CdHgSTe [#160], (112̄0)-oriented surface, 8.9 Å thick layer / DFT (PBE) / ionization potential 5.42 eV